First-principles data

[r2SCAN+U] NiFrO2 (space group C2/m): mean Bader basin volume (Fr) = 42.0 Å³, mean Bader basin volume (Ni) = 13.0 Å³, mean Bader basin volume (O) = 16.2 Å³
[r2SCAN] Rh2Ni3B2 (space group C2/m): mean Bader basin volume (Ni) = 9.7 Å³, mean Bader basin volume (Rh) = 13.8 Å³, mean Bader basin volume (B) = 6.7 Å³
[r2SCAN] Zn3CuPd4 (space group I4/mmm): mean Bader basin volume (Pd) = 16.4 Å³, mean Bader basin volume (Cu) = 11.2 Å³, mean Bader basin volume (Zn) = 11.0 Å³
[r2SCAN+rVV10] Pr3MnBi5 (space group P63/mcm): mean Bader basin volume (Pr) = 22.9 Å³, mean Bader basin volume (Mn) = 15.1 Å³, mean Bader basin volume (Bi) = 35.7 Å³
[r2SCAN] SnNb2Ta (space group P4/mmm): mean Bader basin volume (Ta) = 18.6 Å³, mean Bader basin volume (Nb) = 17.2 Å³, mean Bader basin volume (Sn) = 22.1 Å³
[r2SCAN] FeInZrSe3 (space group Cmcm): mean Bader basin volume (Fe) = 13.2 Å³, mean Bader basin volume (In) = 26.8 Å³, mean Bader basin volume (Zr) = 14.0 Å³, mean Bader basin volume (Se) = 29.5 Å³
[r2SCAN] Am3BiO3 (space group C2/m): mean Bader basin volume (Bi) = 39.6 Å³, mean Bader basin volume (Am) = 20.9 Å³, mean Bader basin volume (O) = 14.2 Å³
[r2SCAN] ordered Ba0.25Sr0.25Ca0.5In (space group R-3m): mean Bader basin volume (Ba) = 28.7 Å³, mean Bader basin volume (Sr) = 21.3 Å³, mean Bader basin volume (Ca) = 16.9 Å³, mean Bader basin volume (In) = 43.5 Å³
[r2SCAN] CaGeAs (space group P4/nmm): mean Bader basin volume (Ca) = 13.9 Å³, mean Bader basin volume (Ge) = 24.7 Å³, mean Bader basin volume (As) = 34.2 Å³
[r2SCAN] ordered Ni2Sb0.5As0.5 (space group Imma): mean Bader basin volume (Ni) = 11.8 Å³, mean Bader basin volume (Sb) = 19.2 Å³, mean Bader basin volume (As) = 15.4 Å³
[r2SCAN] Sc4MgRu3 (space group P4/mmm): mean Bader basin volume (Sc) = 11.4 Å³, mean Bader basin volume (Mg) = 22.8 Å³, mean Bader basin volume (Ru) = 25.8 Å³
[r2SCAN] RhNiCo (space group P2_1/m): mean Bader basin volume (Co) = 10.7 Å³, mean Bader basin volume (Ni) = 10.8 Å³, mean Bader basin volume (Rh) = 14.4 Å³
[r2SCAN] SrRa2TeO6 (space group Fm-3m): mean Bader basin volume (Ra) = 26.9 Å³, mean Bader basin volume (Sr) = 15.2 Å³, mean Bader basin volume (Te) = 8.4 Å³, mean Bader basin volume (O) = 14.5 Å³
[r2SCAN] LaSi3N5 (space group P2_12_12_1): mean Bader basin volume (La) = 19.3 Å³, mean Bader basin volume (Si) = 3.2 Å³, mean Bader basin volume (N) = 15.6 Å³
[r2SCAN] AlCuTi (space group Cmcm): mean Bader basin volume (Ti) = 11.7 Å³, mean Bader basin volume (Cu) = 17.3 Å³, mean Bader basin volume (Al) = 13.9 Å³
[r2SCAN+rVV10] C13H13ClN4O6 (space group P-1): mean Bader basin volume (C) = 9.4 Å³, mean Bader basin volume (H) = 5.3 Å³, mean Bader basin volume (O) = 15.8 Å³, mean Bader basin volume (N) = 13.1 Å³, mean Bader basin volume (Cl) = 5.5 Å³
[r2SCAN] RuW2B2 (space group P4/mnc): mean Bader basin volume (W) = 12.4 Å³, mean Bader basin volume (Ru) = 13.8 Å³, mean Bader basin volume (B) = 8.3 Å³
[r2SCAN+rVV10] PdAg2Cs3Cl9 (space group P-3m1): mean Bader basin volume (Cs) = 34.3 Å³, mean Bader basin volume (Ag) = 16.6 Å³, mean Bader basin volume (Pd) = 13.9 Å³, mean Bader basin volume (Cl) = 26.9 Å³
[r2SCAN] Mn2Cr3N (space group P4_1): mean Bader basin volume (Cr) = 11.3 Å³, mean Bader basin volume (Mn) = 14.2 Å³, mean Bader basin volume (N) = 10.0 Å³
[r2SCAN] Cu4Zr3 (space group I4/mmm): mean Bader basin volume (Zr) = 16.4 Å³, mean Bader basin volume (Cu) = 16.1 Å³
[r2SCAN+rVV10] C16H15N2O3P (space group P-1): mean Bader basin volume (C) = 10.9 Å³, mean Bader basin volume (H) = 5.5 Å³, mean Bader basin volume (P) = 3.4 Å³, mean Bader basin volume (O) = 17.9 Å³, mean Bader basin volume (N) = 15.0 Å³
[r2SCAN+U] Li4GeV2SiO10 (space group P-4m2): mean Bader basin volume (Li) = 3.1 Å³, mean Bader basin volume (Ge) = 7.5 Å³, mean Bader basin volume (V) = 7.5 Å³, mean Bader basin volume (Si) = 2.8 Å³, mean Bader basin volume (O) = 14.7 Å³
[r2SCAN+U] MoAc2LiO6 (space group P2_1/c): mean Bader basin volume (Li) = 3.0 Å³, mean Bader basin volume (Ac) = 20.3 Å³, mean Bader basin volume (Mo) = 8.9 Å³, mean Bader basin volume (O) = 13.1 Å³
[r2SCAN+rVV10] UCr2Rb2S6 (space group C2/m): mean Bader basin volume (Rb) = 27.3 Å³, mean Bader basin volume (Cr) = 10.0 Å³, mean Bader basin volume (U) = 19.1 Å³, mean Bader basin volume (S) = 28.2 Å³
[r2SCAN+rVV10] BeSb2F12 (space group P1): mean Bader basin volume (Be) = 1.3 Å³, mean Bader basin volume (Sb) = 8.4 Å³, mean Bader basin volume (F) = 14.1 Å³
[r2SCAN] LaMgAg4Al2 (space group R-3m): mean Bader basin volume (La) = 23.7 Å³, mean Bader basin volume (Mg) = 5.7 Å³, mean Bader basin volume (Ag) = 25.3 Å³, mean Bader basin volume (Al) = 14.9 Å³
[r2SCAN+U+rVV10] CuIBr (space group P2_1/c): mean Bader basin volume (Cu) = 15.4 Å³, mean Bader basin volume (I) = 40.6 Å³, mean Bader basin volume (Br) = 31.6 Å³
[r2SCAN] ordered In0.125Ga0.875N (space group Cm): mean Bader basin volume (In) = 13.8 Å³, mean Bader basin volume (Ga) = 9.4 Å³, mean Bader basin volume (N) = 13.7 Å³
[r2SCAN] NaH5P2O6 (space group Cc): mean Bader basin volume (Na) = 8.5 Å³, mean Bader basin volume (H) = 4.4 Å³, mean Bader basin volume (P) = 3.6 Å³, mean Bader basin volume (O) = 17.5 Å³
[r2SCAN] KAsO3 (space group P2_12_12_1): mean Bader basin volume (K) = 20.9 Å³, mean Bader basin volume (As) = 8.3 Å³, mean Bader basin volume (O) = 18.8 Å³
[r2SCAN] Co8NbY3 (space group R3m): mean Bader basin volume (Y) = 14.0 Å³, mean Bader basin volume (Nb) = 16.2 Å³, mean Bader basin volume (Co) = 14.8 Å³
[r2SCAN] GaFe4Ti (space group F-43m): mean Bader basin volume (Ti) = 10.4 Å³, mean Bader basin volume (Fe) = 12.8 Å³, mean Bader basin volume (Ga) = 14.8 Å³